Calculated properties

HSE06 run on KErO2 [R-3m], Co on Er's site (remark: 4f levels left out) finished: (2-/-) CTL above the VBM = 4.82 eV, (2-/-) CTL below the CBM = 0.82 eV
HSE06 run on PKU-5 (Al4B6O15), O vacancy, site 9b at 0.07 0.68 0.26 (remark: further charges may be stable) finished: (0/2+) CTL above the VBM = 3.38 eV, (0/2+) CTL below the CBM = 4.38 eV, (2-/0) CTL above the VBM = 7.00 eV, (2-/0) CTL below the CBM = 0.77 eV
HSE06 run on Ba1 O8 P2 Pd1 [C2/m], Ba-on-Pd antisite (Ba_Pd) (remark: further charges may be stable) finished: (-/0) CTL above the VBM = 1.35 eV, (-/0) CTL below the CBM = 1.25 eV, (2-/-) CTL above the VBM = 1.36 eV, (2-/-) CTL below the CBM = 1.24 eV
HSE06 run on Al7 N8 Y1 [Cm], vacancy on the Al sublattice (V_Al), Wyckoff position 4b at (0.35, 0.25, 0.18) finished: (0/+) CTL above the VBM = 1.33 eV, (0/+) CTL below the CBM = 3.20 eV, (-/0) CTL above the VBM = 1.47 eV, (-/0) CTL below the CBM = 3.06 eV, (3-/-) CTL above the VBM = 2.32 eV, (3-/-) CTL below the CBM = 2.21 eV
DD-RSH-CAM run on β-Ga₂O₃, F at an interstitial site (Fᵢ) finished: (2+/3+) CTL above the VBM = 1.43 eV, (2+/3+) CTL below the CBM = 4.30 eV, (+/2+) CTL above the VBM = 2.19 eV, (+/2+) CTL below the CBM = 3.54 eV, (-/+) CTL above the VBM = 3.01 eV, (-/+) CTL below the CBM = 2.72 eV
DD-RSH-CAM run on F3 O1 Sb1 [P-1], H at an interstitial site (Hᵢ) finished: (-/+) CTL above the VBM = 6.24 eV, (-/+) CTL below the CBM = 2.27 eV
DD-RSH-CAM run on orthorhombic ZnSiN₂, P incorporated on the Si sublattice (P_Si) finished: (0/+) CTL above the VBM = 5.44 eV, (0/+) CTL below the CBM = 0.05 eV
r2SCAN+rVV10 with HSE06 band edges run on orthorhombic Sb₂Se₃, Er incorporated on the Sb sublattice (Er_Sb), Wyckoff site 4c, atomic coordinates 0.03, 0.25, 0.17 (remark: 4f levels left out) finished: (0/2+) CTL above the VBM = 0.25 eV, (0/2+) CTL below the CBM = 1.16 eV, (2-/0) CTL below the CBM = 0.16 eV
r2SCAN with HSE06 band edges run on γ-Y₂Si₂O₇, vacancy on the O sublattice (V_O), 2a site at (0, 0, 0) (remark: further charges may be stable) finished: (0/2+) CTL above the VBM = 3.80 eV, (0/2+) CTL below the CBM = 2.92 eV
r2SCAN with HSE06 band edges run on Ca2 O6 Sb1 Sc1 [P2₁/c], Sc-on-Ca antisite (Sc_Ca) (remark: further charges may be stable) finished: (-/+) CTL above the VBM = 4.76 eV, (-/+) CTL below the CBM = 1.03 eV
r2SCAN+rVV10 with HSE06 band edges run on Bi1 In1 S2 Te1 [P2₁/m], Ni incorporated on the In sublattice (Ni_In) (remark: further charges may be stable) finished: (+/3+) CTL above the VBM = 0.25 eV, (+/3+) CTL below the CBM = 1.36 eV, (-/+) CTL above the VBM = 0.85 eV, (-/+) CTL below the CBM = 0.76 eV, (2-/-) CTL above the VBM = 1.58 eV, (2-/-) CTL below the CBM = 0.03 eV
HSE06 run on Co1 H6 K1 Sr1 [F-43m], Ho incorporated on the Sr sublattice (Ho_Sr) (remark: further charges may be stable; 4f levels left out) finished: (0/+) CTL above the VBM = 3.97 eV, (0/+) CTL below the CBM = 0.40 eV